Simulation summary

HSE predicts that Ga3O3(PO4) in R3m has an electron Fermi-surface complexity factor calculated with the HSE06 hybrid functional of 1, a HSE06 electron effective mass along the lightest direction of 0.34 m₀, an effective mass m* of electrons along the axis of largest mass from the HSE06 hybrid functional of 0.38 m₀, an assured electron Fermi-surface complexity factor N$_v$*K* at the HSE06 level of 1, an assured DOS mass m$_d$* for electrons from HSE06 of 0.36 m₀ and a HSE06 minimum same-k energy spacing from the lowest conduction band to the next near the conduction band minimum (up to 5 eV) of 4.10 eV.
HSE predicts that tetragonal Ga$_2$GeSe in No. 122 has an electron Fermi-surface complexity factor calculated with the HSE06 hybrid functional of 0.9, a HSE06 electron effective mass along the lightest direction of 0.07 m₀, an effective mass m* of electrons along the axis of largest mass from the HSE06 hybrid functional of 0.07 m₀, a smallest HSE06 direct gap between the first and second conduction bands near the band edge of 0.72 eV, an assured electron Fermi-surface complexity factor N$_v$*K* at the HSE06 level of 0.9 and an assured DOS mass m$_d$* for electrons from HSE06 of 0.07 m₀.
HSE predicts that rhombohedral InGeSe in No. 166 has an electron Fermi-surface complexity factor calculated with the HSE06 hybrid functional of 0.9, a HSE06 electron effective mass along the lightest direction of 0.08 m₀, an effective mass m* of electrons along the axis of largest mass from the HSE06 hybrid functional of 0.08 m₀, a smallest HSE06 direct gap between the first and second conduction bands near the band edge of 0.87 eV, an assured electron Fermi-surface complexity factor N$_v$*K* at the HSE06 level of 0.9 and an assured DOS mass m$_d$* for electrons from HSE06 of 0.08 m₀.
HSE predicts that monoclinic Be$_2$Pb$_2$AsP$_3$ in No. 5 has an electron Fermi-surface complexity factor calculated with the HSE06 hybrid functional of 2.5, a HSE06 electron effective mass along the lightest direction of 0.20 m₀, an effective mass m* of electrons along the axis of largest mass from the HSE06 hybrid functional of 1.14 m₀, a smallest HSE06 direct gap between the first and second conduction bands near the band edge of 0.15 eV, an assured electron Fermi-surface complexity factor N$_v$*K* at the HSE06 level of 2.5 and an assured DOS mass m$_d$* for electrons from HSE06 of 0.52 m₀.
HSE gives orthorhombic Mg$_3$Se$_2$S in No. 36 an electron Fermi-surface complexity factor calculated with the HSE06 hybrid functional of 1, a HSE06 electron effective mass along the lightest direction of 0.22 m₀, an effective mass m* of electrons along the axis of largest mass from the HSE06 hybrid functional of 0.24 m₀, a smallest HSE06 direct gap between the first and second conduction bands near the band edge of 1.21 eV, an assured electron Fermi-surface complexity factor N$_v$*K* at the HSE06 level of 1 and an assured DOS mass m$_d$* for electrons from HSE06 of 0.23 m₀.
HSE predicts that CdIn2GeN4 in I-42m has an electron Fermi-surface complexity factor calculated with the HSE06 hybrid functional of 0.9, a HSE06 electron effective mass along the lightest direction of 0.11 m₀, an effective mass m* of electrons along the axis of largest mass from the HSE06 hybrid functional of 0.13 m₀, a smallest HSE06 direct gap between the first and second conduction bands near the band edge of 2.85 eV, an assured electron Fermi-surface complexity factor N$_v$*K* at the HSE06 level of 0.9 and an assured DOS mass m$_d$* for electrons from HSE06 of 0.11 m₀.
HSE predicts that monoclinic ordered Ba$_3$Sb$_{0.5}$P$_{1.5}$ in No. 11 has an electron Fermi-surface complexity factor calculated with the HSE06 hybrid functional of 1.1, a HSE06 electron effective mass along the lightest direction of 0.32 m₀, an effective mass m* of electrons along the axis of largest mass from the HSE06 hybrid functional of 1.07 m₀, a smallest HSE06 direct gap between the first and second conduction bands near the band edge of 0.12 eV, an assured electron Fermi-surface complexity factor N$_v$*K* at the HSE06 level of 1.1 and an assured DOS mass m$_d$* for electrons from HSE06 of 0.58 m₀.
HSE predicts that In3GaN4 in Cm has an electron Fermi-surface complexity factor calculated with the HSE06 hybrid functional of 0.9, a HSE06 electron effective mass along the lightest direction of 0.10 m₀, an effective mass m* of electrons along the axis of largest mass from the HSE06 hybrid functional of 0.11 m₀, an assured electron Fermi-surface complexity factor N$_v$*K* at the HSE06 level of 0.9, an assured DOS mass m$_d$* for electrons from HSE06 of 0.10 m₀ and a HSE06 minimum same-k energy spacing from the lowest conduction band to the next near the conduction band minimum (up to 5 eV) of 3.01 eV.